Calculated properties

At the r2SCAN level, cleavage along a (100) plane doped with Li at Mo sites in Mo in Im-3m, No. 229 (Γ_Li = 2.52 nm⁻² (1 per 4 primitive 2D cells), cell charge q = 0, cleaved between atomic planes spaced by 1.58 Å) (remark: this method missed its lab check; r2SCAN probably overstates the clean faces' magnetism) shows a change in the relaxed work of separation per Li atom (its segregation energy from the crystal to the new surface, negative if it embrittles) of -2.56 eV and a relative change in the relaxed work of separation (from the pure crystal's) of -15.2 %.